DFT results

triclinic CaMgP₂Te₃Se₃ [P1]
functional: HSE06+D3
mean nearest-neighbor distance d_NN(Te): 2.428 Å

orthorhombic BeCd₃Te₂Se₂ [Cmm2]
functional: HSE06
mean nearest-neighbor distance d_NN(Te): 2.483 Å

Ba4Si2Te5S3 [P1]
functional: r2SCAN
mean nearest-neighbor distance d_NN(Te): 2.526 Å

triclinic Cs₄Se₂TeS₃ [P1]
functional: HSE06
mean nearest-neighbor distance d_NN(Te): 2.573 Å

triclinic La₄TeSe₂S₅ [P1]
functional: r2SCAN
mean nearest-neighbor distance d_NN(Te): 3.119 Å

triclinic CaMgP₂TeSe₅ [P1]
functional: HSE06+D3
mean nearest-neighbor distance d_NN(Te): 2.418 Å

monoclinic LaInZnTe₂Se [Pm]
functional: HSE06
mean nearest-neighbor distance d_NN(Te): 2.801 Å
mean nearest-neighbor distance d_NN(Se): 2.754 Å